Calculated properties

HSE06 + Boltzmann transport with a constant relaxation time gives CsCl-type RhIn (structure optimized with r2SCAN) (remark: the same calculation in r2SCAN missed its lab check on Hall coefficients for a constant mean free path; the lattice has imaginary phonons at 295 K in one or more functionals; the mean Hall coefficient's sign depends on the scattering that is assumed) a low-field Hall coefficient R0 at T = 295 K of 1.77 ×10⁻¹⁰ m³/C.
HSE06 + Boltzmann transport with a constant relaxation time gives ZrSi2 (space group Cmcm) (r2SCAN structure, axes c < a < b) (remark: the same calculation in r2SCAN missed its lab check on Hall coefficients for a constant mean free path; a component's sign depends on the scattering that is assumed; so anisotropic that a polycrystal's value can lie far from the mean) an ordinary RH at 295 K (H ∥ a, low-field limit, negative if electron-like) of -15.5 ×10⁻¹⁰ m³/C, an ordinary low-field Hall coefficient RH for B ∥ b at 295 K (negative for electrons) of -1.17 ×10⁻¹⁰ m³/C, an ordinary Hall coefficient R0 in the low-field limit (T = 295 K, H ∥ c, negative for electrons) of -19.8 ×10⁻¹⁰ m³/C and an ordinary RH at 295 K (low-field limit, directional average, negative if electron-like) of -12.1 ×10⁻¹⁰ m³/C.
LAK + Boltzmann transport with a constant mean free path gives CsCl-type YMg (structure optimized with r2SCAN) (remark: the same calculation in r2SCAN missed its lab check; the mean Hall coefficient's sign depends on the scattering that is assumed) a low-field Hall coefficient R0 at T = 295 K of 1.55 ×10⁻¹⁰ m³/C.
LAK + Boltzmann transport with a constant mean free path gives Ba3Ga2Al3 (space group No. 194) (structure optimized with r2SCAN) (remark: the same calculation in r2SCAN missed its lab check; a component's sign depends on the scattering that is assumed) an ordinary RH at 295 K (H ∥ a, low-field limit, negative if electron-like) of 9.71 ×10⁻¹⁰ m³/C, an ordinary Hall coefficient R0 in the low-field limit (T = 295 K, H ∥ c, negative for electrons) of 4.64 ×10⁻¹⁰ m³/C and an ordinary RH at 295 K (low-field limit, directional average, negative if electron-like) of 8.02 ×10⁻¹⁰ m³/C.
r²SCAN + Boltzmann transport with a constant mean free path predicts that LuCd2 (space group No. 191) (structure optimized with r2SCAN) (remark: this method missed its lab check; the lattice has imaginary phonons at 295 K in one or more functionals; the mean Hall coefficient's sign depends on the scattering that is assumed; the bands' parts of the mean Hall coefficient nearly cancel, so unequal scattering could change even its sign) has an ordinary RH at 295 K (H ∥ a, low-field limit, negative if electron-like) of -1.51 ×10⁻¹⁰ m³/C, an ordinary Hall coefficient R0 in the low-field limit (T = 295 K, H ∥ c, negative for electrons) of 2.66 ×10⁻¹⁰ m³/C and an ordinary RH at 295 K (low-field limit, directional average, negative if electron-like) of -0.120 ×10⁻¹⁰ m³/C.
LAK + Boltzmann transport with a constant relaxation time gives Hf4CuSi4 (space group C2/m) (r2SCAN structure, axes b < c < a) (remark: the same calculation in r2SCAN missed its lab check on Hall coefficients for a constant mean free path) an ordinary RH at 295 K (low-field limit, directional average, negative if electron-like) of 7.96 ×10⁻¹⁰ m³/C.
HSE06 + Boltzmann transport with a constant mean free path predicts that Hf2Ni2Sn (space group No. 127) (structure optimized with r2SCAN) (remark: the same calculation in r2SCAN missed its lab check; so anisotropic that a polycrystal's value can lie far from the mean) has an ordinary RH at 295 K (H ∥ a, low-field limit, negative if electron-like) of 1.47 ×10⁻¹⁰ m³/C, an ordinary Hall coefficient R0 in the low-field limit (T = 295 K, H ∥ c, negative for electrons) of 20.7 ×10⁻¹⁰ m³/C and an ordinary RH at 295 K (low-field limit, directional average, negative if electron-like) of 7.87 ×10⁻¹⁰ m³/C.
PBEsol + Boltzmann transport with a constant relaxation time gives YNiIn (space group No. 189) (structure optimized with r2SCAN) (remark: the same calculation in r2SCAN missed its lab check on Hall coefficients for a constant mean free path; so anisotropic that a polycrystal's value can lie far from the mean) an ordinary RH at 295 K (H ∥ a, low-field limit, negative if electron-like) of 1.79 ×10⁻¹⁰ m³/C, an ordinary Hall coefficient R0 in the low-field limit (T = 295 K, H ∥ c, negative for electrons) of 11.5 ×10⁻¹⁰ m³/C and an ordinary RH at 295 K (low-field limit, directional average, negative if electron-like) of 5.01 ×10⁻¹⁰ m³/C.
r²SCAN + spin-orbit coupling + Boltzmann transport with a constant relaxation time predicts that LaRe2Si2 (space group No. 74) (r2SCAN-relaxed structure, a < b < c) (remark: the same calculation in r2SCAN missed its lab check on Hall coefficients for a constant mean free path; a component's sign depends on the scattering that is assumed; so anisotropic that a polycrystal's value can lie far from the mean) has an ordinary RH at 295 K (H ∥ a, low-field limit, negative if electron-like) of 0.729 ×10⁻¹⁰ m³/C, an ordinary low-field Hall coefficient RH for B ∥ b at 295 K (negative for electrons) of -1.95 ×10⁻¹⁰ m³/C, an ordinary Hall coefficient R0 in the low-field limit (T = 295 K, H ∥ c, negative for electrons) of 2.21 ×10⁻¹⁰ m³/C and an ordinary RH at 295 K (low-field limit, directional average, negative if electron-like) of 0.329 ×10⁻¹⁰ m³/C.
HSE06 + Boltzmann transport with a constant mean free path gives La2Ni3 (space group Cmce) (r2SCAN structure, axes a < c < b) (remark: the same calculation in r2SCAN missed its lab check; the mean Hall coefficient's sign depends on the scattering that is assumed) an ordinary RH at 295 K (H ∥ a, low-field limit, negative if electron-like) of -0.959 ×10⁻¹⁰ m³/C, an ordinary low-field Hall coefficient RH for B ∥ b at 295 K (negative for electrons) of 2.58 ×10⁻¹⁰ m³/C, an ordinary Hall coefficient R0 in the low-field limit (T = 295 K, H ∥ c, negative for electrons) of -2.03 ×10⁻¹⁰ m³/C and an ordinary RH at 295 K (low-field limit, directional average, negative if electron-like) of -0.137 ×10⁻¹⁰ m³/C.
r²SCAN + Boltzmann transport with a constant mean free path gives BaGe3 (space group No. 194) (structure optimized with r2SCAN) (remark: this method missed its lab check; so anisotropic that a polycrystal's value can lie far from the mean) an ordinary RH at 295 K (H ∥ a, low-field limit, negative if electron-like) of -2.26 ×10⁻¹⁰ m³/C, an ordinary Hall coefficient R0 in the low-field limit (T = 295 K, H ∥ c, negative for electrons) of -26.6 ×10⁻¹⁰ m³/C and an ordinary RH at 295 K (low-field limit, directional average, negative if electron-like) of -10.4 ×10⁻¹⁰ m³/C.
LAK + Boltzmann transport with a constant relaxation time predicts that Y3Os8B6 (space group No. 69) (r2SCAN-relaxed structure, a < b < c) (remark: the same calculation in r2SCAN missed its lab check on Hall coefficients for a constant mean free path) has an ordinary RH at 295 K (H ∥ a, low-field limit, negative if electron-like) of 3.99 ×10⁻¹⁰ m³/C, an ordinary low-field Hall coefficient RH for B ∥ b at 295 K (negative for electrons) of 8.08 ×10⁻¹⁰ m³/C, an ordinary Hall coefficient R0 in the low-field limit (T = 295 K, H ∥ c, negative for electrons) of -3.26 ×10⁻¹⁰ m³/C and an ordinary RH at 295 K (low-field limit, directional average, negative if electron-like) of 2.94 ×10⁻¹⁰ m³/C.
PBEsol + Boltzmann transport with a constant relaxation time gives TaPd2 (space group No. 71) (r2SCAN-relaxed structure, a < b < c) (remark: the same calculation in r2SCAN missed its lab check on Hall coefficients for a constant mean free path; the mean Hall coefficient's sign depends on the scattering that is assumed; so anisotropic that a polycrystal's value can lie far from the mean) an ordinary RH at 295 K (H ∥ a, low-field limit, negative if electron-like) of 0.953 ×10⁻¹⁰ m³/C, an ordinary low-field Hall coefficient RH for B ∥ b at 295 K (negative for electrons) of -1.13 ×10⁻¹⁰ m³/C, an ordinary Hall coefficient R0 in the low-field limit (T = 295 K, H ∥ c, negative for electrons) of 0.616 ×10⁻¹⁰ m³/C and an ordinary RH at 295 K (low-field limit, directional average, negative if electron-like) of 0.146 ×10⁻¹⁰ m³/C.
r²SCAN + Boltzmann transport with a constant mean free path gives Y2CH2 (space group No. 164) (structure optimized with r2SCAN) (remark: this method missed its lab check; the mean Hall coefficient's sign depends on the scattering that is assumed) an ordinary RH at 295 K (H ∥ a, low-field limit, negative if electron-like) of -57.0 ×10⁻¹⁰ m³/C, an ordinary Hall coefficient R0 in the low-field limit (T = 295 K, H ∥ c, negative for electrons) of -37.5 ×10⁻¹⁰ m³/C and an ordinary RH at 295 K (low-field limit, directional average, negative if electron-like) of -50.5 ×10⁻¹⁰ m³/C.
LAK + Boltzmann transport with a constant relaxation time predicts that Y5Ir2 (space group C2/c) (r2SCAN structure, axes b < c < a) (remark: the same calculation in r2SCAN missed its lab check on Hall coefficients for a constant mean free path; a component's sign depends on the scattering that is assumed) has an ordinary RH at 295 K (low-field limit, directional average, negative if electron-like) of -5.10 ×10⁻¹⁰ m³/C.
r²SCAN + spin-orbit coupling + Boltzmann transport with a constant mean free path predicts that TiSnSb (space group No. 70) (r2SCAN-relaxed structure, a < b < c) (remark: the same calculation in r2SCAN missed its lab check; the mean Hall coefficient's sign depends on the scattering that is assumed) has an ordinary RH at 295 K (H ∥ a, low-field limit, negative if electron-like) of 4.96 ×10⁻¹⁰ m³/C, an ordinary low-field Hall coefficient RH for B ∥ b at 295 K (negative for electrons) of -2.35 ×10⁻¹⁰ m³/C, an ordinary Hall coefficient R0 in the low-field limit (T = 295 K, H ∥ c, negative for electrons) of 1.75 ×10⁻¹⁰ m³/C and an ordinary RH at 295 K (low-field limit, directional average, negative if electron-like) of 1.46 ×10⁻¹⁰ m³/C.
r²SCAN + Boltzmann transport with a constant mean free path predicts that YRh2Ge2 (space group No. 139) (structure optimized with r2SCAN) (remark: this method missed its lab check; a component's sign depends on the scattering that is assumed) has an ordinary RH at 295 K (H ∥ a, low-field limit, negative if electron-like) of 4.61 ×10⁻¹⁰ m³/C, an ordinary Hall coefficient R0 in the low-field limit (T = 295 K, H ∥ c, negative for electrons) of -1.70 ×10⁻¹⁰ m³/C and an ordinary RH at 295 K (low-field limit, directional average, negative if electron-like) of 2.51 ×10⁻¹⁰ m³/C.
r²SCAN + spin-orbit coupling + Boltzmann transport with a constant relaxation time gives ZrPt (space group Cmcm) (r2SCAN structure, axes a < c < b) (remark: the same calculation in r2SCAN missed its lab check on Hall coefficients for a constant mean free path; the lattice has imaginary phonons at 295 K in one or more functionals) an ordinary RH at 295 K (H ∥ a, low-field limit, negative if electron-like) of -4.18 ×10⁻¹⁰ m³/C, an ordinary low-field Hall coefficient RH for B ∥ b at 295 K (negative for electrons) of -0.238 ×10⁻¹⁰ m³/C, an ordinary Hall coefficient R0 in the low-field limit (T = 295 K, H ∥ c, negative for electrons) of -2.58 ×10⁻¹⁰ m³/C and an ordinary RH at 295 K (low-field limit, directional average, negative if electron-like) of -2.33 ×10⁻¹⁰ m³/C.
r²SCAN + Boltzmann transport with a constant mean free path predicts that BaMg4Si3 (space group P4/mmm) (r2SCAN structure) (remark: this method missed its lab check) has an ordinary RH at 295 K (H ∥ a, low-field limit, negative if electron-like) of 109 ×10⁻¹⁰ m³/C, an ordinary Hall coefficient R0 in the low-field limit (T = 295 K, H ∥ c, negative for electrons) of -26.1 ×10⁻¹⁰ m³/C and an ordinary RH at 295 K (low-field limit, directional average, negative if electron-like) of 63.8 ×10⁻¹⁰ m³/C.
HSE06 + Boltzmann transport with a constant relaxation time predicts that ZrRu2 (space group P63/mmc) (r2SCAN structure) (remark: the same calculation in r2SCAN missed its lab check on Hall coefficients for a constant mean free path; the mean Hall coefficient's sign depends on the scattering that is assumed) has an ordinary RH at 295 K (H ∥ a, low-field limit, negative if electron-like) of -0.621 ×10⁻¹⁰ m³/C, an ordinary Hall coefficient R0 in the low-field limit (T = 295 K, H ∥ c, negative for electrons) of -1.54 ×10⁻¹⁰ m³/C and an ordinary RH at 295 K (low-field limit, directional average, negative if electron-like) of -0.927 ×10⁻¹⁰ m³/C.
r²SCAN + Boltzmann transport with a constant mean free path predicts that antiperovskite Ca3AuN (structure optimized with r2SCAN) (remark: this method missed its lab check; the mean Hall coefficient's sign depends on the scattering that is assumed; the bands' parts of the mean Hall coefficient nearly cancel, so unequal scattering could change even its sign) has a low-field Hall coefficient R0 at T = 295 K of -1.38 ×10⁻¹⁰ m³/C.
HSE06 + Boltzmann transport with a constant relaxation time predicts that L12 NbRu3 (structure optimized with r2SCAN) (remark: the same calculation in r2SCAN missed its lab check on Hall coefficients for a constant mean free path) has a low-field Hall coefficient R0 at T = 295 K of 1.26 ×10⁻¹⁰ m³/C.
HSE06 + Boltzmann transport with a constant mean free path predicts that ZrPdSi (space group Pnma) (r2SCAN structure, axes b < a < c) (remark: the same calculation in r2SCAN missed its lab check; its Fermi surface is small, so slight doping could change this greatly) has an ordinary RH at 295 K (H ∥ a, low-field limit, negative if electron-like) of -147 ×10⁻¹⁰ m³/C, an ordinary low-field Hall coefficient RH for B ∥ b at 295 K (negative for electrons) of 91.1 ×10⁻¹⁰ m³/C, an ordinary Hall coefficient R0 in the low-field limit (T = 295 K, H ∥ c, negative for electrons) of 66.4 ×10⁻¹⁰ m³/C and an ordinary RH at 295 K (low-field limit, directional average, negative if electron-like) of 3.47 ×10⁻¹⁰ m³/C.
r²SCAN + spin-orbit coupling + Boltzmann transport with a constant relaxation time predicts that Zr5Sb4 (space group P63/mcm) (r2SCAN structure) (remark: the same calculation in r2SCAN missed its lab check on Hall coefficients for a constant mean free path; the mean Hall coefficient's sign depends on the scattering that is assumed; so anisotropic that a polycrystal's value can lie far from the mean) has an ordinary RH at 295 K (H ∥ a, low-field limit, negative if electron-like) of -10.0 ×10⁻¹⁰ m³/C, an ordinary Hall coefficient R0 in the low-field limit (T = 295 K, H ∥ c, negative for electrons) of 7.46 ×10⁻¹⁰ m³/C and an ordinary RH at 295 K (low-field limit, directional average, negative if electron-like) of -4.18 ×10⁻¹⁰ m³/C.
r²SCAN + spin-orbit coupling + Boltzmann transport with a constant mean free path predicts that Ti2GaC MAX phase (structure optimized with r2SCAN) (remark: the same calculation in r2SCAN missed its lab check; the mean Hall coefficient's sign depends on the scattering that is assumed; so anisotropic that a polycrystal's value can lie far from the mean) has an ordinary RH at 295 K (H ∥ a, low-field limit, negative if electron-like) of 0.315 ×10⁻¹⁰ m³/C, an ordinary Hall coefficient R0 in the low-field limit (T = 295 K, H ∥ c, negative for electrons) of 2.06 ×10⁻¹⁰ m³/C and an ordinary RH at 295 K (low-field limit, directional average, negative if electron-like) of 0.897 ×10⁻¹⁰ m³/C.
PBEsol + Boltzmann transport with a constant mean free path predicts that LuHCl (space group No. 166) (structure optimized with r2SCAN) (remark: the same calculation in r2SCAN missed its lab check; without dispersion, so weakly bound layers or chains may lie too far apart; a component's sign depends on the scattering that is assumed; so anisotropic that a polycrystal's value can lie far from the mean; numerically unsure, as it hardly conducts in one direction) has an ordinary RH at 295 K (H ∥ a, low-field limit, negative if electron-like) of -56.7 ×10⁻¹⁰ m³/C, an ordinary Hall coefficient R0 in the low-field limit (T = 295 K, H ∥ c, negative for electrons) of -22.3 ×10⁻¹⁰ m³/C and an ordinary RH at 295 K (low-field limit, directional average, negative if electron-like) of -45.3 ×10⁻¹⁰ m³/C.
PBEsol + Boltzmann transport with a constant relaxation time gives BaNi12B6 (space group No. 166) (structure optimized with r2SCAN) (remark: the same calculation in r2SCAN missed its lab check on Hall coefficients for a constant mean free path; a component's sign depends on the scattering that is assumed) an ordinary RH at 295 K (H ∥ a, low-field limit, negative if electron-like) of -1.49 ×10⁻¹⁰ m³/C, an ordinary Hall coefficient R0 in the low-field limit (T = 295 K, H ∥ c, negative for electrons) of 0.118 ×10⁻¹⁰ m³/C and an ordinary RH at 295 K (low-field limit, directional average, negative if electron-like) of -0.951 ×10⁻¹⁰ m³/C.
LAK + Boltzmann transport with a constant mean free path predicts that InNbS2 (space group P-6m2) (r2SCAN structure) (remark: the same calculation in r2SCAN missed its lab check) has an ordinary RH at 295 K (H ∥ a, low-field limit, negative if electron-like) of 1.16 ×10⁻¹⁰ m³/C, an ordinary Hall coefficient R0 in the low-field limit (T = 295 K, H ∥ c, negative for electrons) of 2.58 ×10⁻¹⁰ m³/C and an ordinary RH at 295 K (low-field limit, directional average, negative if electron-like) of 1.63 ×10⁻¹⁰ m³/C.
r²SCAN + spin-orbit coupling + Boltzmann transport with a constant relaxation time predicts that LaPd3S4 (space group Pm-3n) (r2SCAN structure) (remark: the same calculation in r2SCAN missed its lab check on Hall coefficients for a constant mean free path; the mean Hall coefficient's sign depends on the scattering that is assumed) has a low-field Hall coefficient R0 at T = 295 K of -5.14 ×10⁻¹⁰ m³/C.
HSE06 + Boltzmann transport with a constant mean free path predicts that B11 ZrAg (space group P4/nmm) (r2SCAN structure) (remark: the same calculation in r2SCAN missed its lab check; a component's sign depends on the scattering that is assumed) has an ordinary RH at 295 K (H ∥ a, low-field limit, negative if electron-like) of 1.81 ×10⁻¹⁰ m³/C, an ordinary Hall coefficient R0 in the low-field limit (T = 295 K, H ∥ c, negative for electrons) of -0.281 ×10⁻¹⁰ m³/C and an ordinary RH at 295 K (low-field limit, directional average, negative if electron-like) of 1.12 ×10⁻¹⁰ m³/C.
LAK + Boltzmann transport with a constant mean free path gives Ni2TiSn (space group Fm-3m) (r2SCAN structure) (remark: the same calculation in r2SCAN missed its lab check; the lattice has imaginary phonons at 295 K in one or more functionals) a low-field Hall coefficient R0 at T = 295 K of 3.13 ×10⁻¹⁰ m³/C.
LAK + Boltzmann transport with a constant relaxation time gives tetragonal MoB (structure optimized with r2SCAN) (remark: the same calculation in r2SCAN missed its lab check on Hall coefficients for a constant mean free path) an ordinary RH at 295 K (H ∥ a, low-field limit, negative if electron-like) of -1.14 ×10⁻¹⁰ m³/C, an ordinary Hall coefficient R0 in the low-field limit (T = 295 K, H ∥ c, negative for electrons) of -0.271 ×10⁻¹⁰ m³/C and an ordinary RH at 295 K (low-field limit, directional average, negative if electron-like) of -0.851 ×10⁻¹⁰ m³/C.